{"compound": "Pb3SnSe2Te2(010) slab", "space_group": "Cm", "system": "8.8 Å film", "method": "DFT-HSE06", "electron affinity [eV]": 3.53}
{"compound": "Hf3Ta2S3Se7", "space_group": "P3m1", "system": "As_S defect (site 2 of 3), 1 in 9", "method": "r2SCAN+D3(BJ)", "length of lattice vector a [angstrom]": 3.612, "c-axis length [angstrom]": 30.47, "average distance from the dopant site to its 3 nearest neighbors [angstrom]": 2.618, "relative change in mean atomic volume [%]": -0.320}
{"compound": "LuYO4(010) slab", "space_group": "Cm", "system": "3.6 Å film", "method": "r2SCAN+D3(BJ)-ATM", "theoretical minimum vertical band gap [eV]": 3.365}
{"compound": "Ru4Co3Ir5", "space_group": "C2", "method": "TM", "magnetization M [μB/atom]": 0.22}
{"compound": "wurtzite ZnSe", "space_group": "P63mc", "system": "Si substituting for Zn, 1 in 18", "method": "DFT-HSE06", "substitution energy E_sub [eV]": 3.20}
{"compound": "HfFe4Ge6(001) slab", "space_group": "I-42m", "system": "4.3 Å film", "method": "PET-OMat-S (machine-learned potential)", "surface energy γ [J/m2]": 1.34}
{"compound": "Mo3Zn", "space_group": "Pm-3n", "method": "optB88-vdW", "density of states within about 0.4 eV of the Fermi energy [states/eV per atom]": 0.734}
{"compound": "YIrSi", "space_group": "Pnma", "method": "DFT-PBEsol", "volume [Å^3/atom]": 17.5}
{"compound": "VTaC2", "system": "(100) surface slab, about 13 Å thick, with W for the outermost V", "method": "DFT-HSE06", "theoretical bandgap [eV]": 0.00}
{"compound": "Ti2Ni(010) slab", "space_group": "Cmcm", "system": "8.6 Å film", "method": "DFT-PBEsol", "theoretical bandgap [eV]": 0.00}
{"compound": "La2IrRh2Hg", "space_group": "C2/m", "method": "DFT-HSE06", "volume [Å^3/atom]": 20.0}
{"compound": "Pd12Au3Bi", "space_group": "P4/mmm", "system": "Ag substituting for Pd (site 3 of 5), 1 in 24", "method": "SCAN+rVV10", "density of states within about 0.4 eV of the Fermi energy [states/eV per atom]": 1.008}
{"compound": "Ca4RhPd3", "space_group": "P4/mmm", "system": "neutral Rh vacancy, 32-atom cell, from the pure elements", "method": "DFT-r2SCAN", "ΔEf [eV]": 0.28}
{"compound": "hcp Fe", "system": "Al_Fe defect, 1 in 36", "method": "DFT-r2SCAN", "density of states within about 0.4 eV of the Fermi energy [states/eV per atom]": 0.987, "spin polarization P close to the Fermi level [%]": -69.93, "max. atomic spin moment ms [μB]": 2.628}
{"compound": "Pd2B(001) slab", "space_group": "Pnnm", "system": "6.2 Å film", "method": "DFT-r2SCAN", "average nearest-neighbor distance [angstrom]": 2.052, "slab thickness between the outermost nuclei [angstrom]": 4.509, "smallest interatomic separation [angstrom]": 2.043}
{"compound": "La3O4At", "space_group": "P4/mmm", "method": "DD-RSH-CAM", "theoretical max. energy gap near EF [eV]": 4.496, "theoretical energy gap between occupied and unoccupied states [eV]": 4.496}
{"compound": "Ba8Pd4Te3S", "space_group": "C2/m", "method": "PET-OMAD-S+D3(BJ) (machine-learned potential)", "bulk modulus B [GPa]": 35}
{"compound": "HfW2O8", "space_group": "P-3m1", "system": "nanosheet, 2 layers", "method": "HSE06+D3", "cleavage energy [J/m2]": 0.44}
{"compound": "K2Sn3Te5", "space_group": "C2/m", "system": "(100) surface, 20.4 Å film", "method": "DFT-HSE06", "remark": "doubtful", "theoretical minimum vertical band gap [eV]": 0.616}
{"compound": "InAu2Sb", "space_group": "Pm", "method": "r2SCAN+SOC", "density of states within about 0.4 eV of the Fermi energy [states/eV per atom]": 0.393}
{"compound": "CN(010) slab", "space_group": "Pnnm", "system": "15.8 Å film", "method": "DFT-r2SCAN", "remark": "doubtful", "E_vac − EF [eV]": 4.33}
{"compound": "LaAsP(110) slab", "space_group": "P21/c", "system": "10.1 Å film", "method": "HLE17", "E_vac − EF [eV]": 4.46}
{"compound": "Au4AgCu2Sn5", "space_group": "P3m1", "system": "neutral V_Au defect (site 4 of 4), 36-atom cell", "method": "DFT-r2SCAN", "density of states within about 0.4 eV of the Fermi energy [states/eV per atom]": 0.369}
{"compound": "delta-FeAl3Si2", "space_group": "Pbcn", "method": "DFT-r2SCAN", "density of states within about 0.4 eV of the Fermi energy [states/eV per atom]": 0.245}
{"compound": "Ag3GaAl2", "space_group": "Pmmn", "system": "(010) surface, 8.7 Å film", "method": "DFT-HSE06", "density of states within about 0.2 eV of the Fermi energy [states/eV per atom]": 0.235}
{"compound": "MgCd4Hg3S8", "space_group": "P3m1", "system": "neutral V_Cd defect (site 2 of 4), 48-atom cell", "method": "DFT-r2SCAN", "remark": "doubtful: the moment doesn't fit the electron count, so bands are partly filled on this k-mesh", "total spin moment ms of the cell [μB]": 1.552, "max. atomic spin moment ms [μB]": 0.234}
{"compound": "YbCdSn(10-10) slab", "space_group": "P-62m", "system": "12.9 Å film", "method": "DFT-r2SCAN", "average nearest-neighbor distance [angstrom]": 3.018, "slab thickness between the outermost nuclei [angstrom]": 11.88, "smallest interatomic separation [angstrom]": 2.897}
{"compound": "GdP(001) slab", "space_group": "Fm-3m", "system": "11.3 Å film", "method": "DFT-HSE06", "E_vac − EF [eV]": 3.97}
{"compound": "Ba2SeTe", "space_group": "Pmmn", "system": "(010) surface, 10.2 Å film", "method": "DFT (LDA)", "IP [eV]": 4.14}
{"compound": "InAl3P3As", "space_group": "C2", "system": "neutral P_As defect, 48-atom cell", "method": "DD-PBE0", "theoretical max. energy gap near EF [eV]": 1.673, "theoretical energy gap between occupied and unoccupied states [eV]": 1.673}
{"compound": "ordered Sc2Te0.25Se0.75", "space_group": "Amm2", "method": "rMS-RPBEl", "density of states within about 0.4 eV of the Fermi energy [states/eV per atom]": 0.786}
{"compound": "ordered SnS1.5Se0.5", "space_group": "P-1", "system": "nanosheet, 1 layer", "method": "SCAN+rVV10", "IP [eV]": 6.81}